Simulation summary

Al$_2$(CN$_2$)$_3$ in R-3c, No. 167, missing nitrogen atom ($\mathrm{v_{N}}$); r2SCAN with HSE06 band edges (remark: further charges may be stable); zero phonon line (hole capture at charge 0) 3.19 eV; relaxation energy (hole capture at charge 0) 1.38 eV; mean phonon energy (hole capture at charge 0) 115 meV; classical barrier to nonradiative capture (hole capture at charge 0) 0.59 eV; emission peak if radiative (hole capture at charge 0) 1.80 eV; emission width at 300 K (hole capture at charge 0) 0.95 eV
tetragonal strontium magnesium molybdate, lanthanum substituting for strontium ($\mathrm{La_{Sr}}$); r2SCAN with HSE06 band edges (remark: further charges may be stable; Its formation energy is below zero at every Fermi level, so either the crystal takes up this defect in bulk, or a competing phase that would limit it isn't listed); zero phonon line (hole capture at charge 0) 3.02 eV; relaxation energy (hole capture at charge 0) 0.78 eV; mean phonon energy (hole capture at charge 0) 75 meV; lower bound on the Huang Rhys factor (hole capture at charge 0) 10.4; classical barrier to nonradiative capture (hole capture at charge 0) 1.63 eV; emission peak if radiative (hole capture at charge 0) 2.25 eV
barium hafnium oxide Ba$_2$Hf$_3$O$_8$ in C2/m, No. 12, missing hafnium atom ($\mathrm{v_{Hf}}$), site 4h at 0 0.26 0.5; r2SCAN with HSE06 band edges (remark: further charges may be stable); zero phonon line (electron capture at charge -3) 3.31 eV; relaxation energy (electron capture at charge -3) 1.33 eV; mean phonon energy (electron capture at charge -3) 45 meV; lower bound on the Huang Rhys factor (electron capture at charge -3) 29.5; classical barrier to nonradiative capture (electron capture at charge -3) 0.73 eV; emission peak if radiative (electron capture at charge -3) 1.97 eV
Be2SnGeP4 in I-4, P vacancy; r2SCAN with HSE06 band edges; zero phonon line (electron capture at charge +1) 1.05 eV; relaxation energy (electron capture at charge +1) 0.19 eV; mean phonon energy (electron capture at charge +1) 33 meV; lower bound on the Huang Rhys factor (electron capture at charge +1) 5.8; classical barrier to nonradiative capture (electron capture at charge +1) 0.94 eV; emission peak if radiative (electron capture at charge +1) 0.85 eV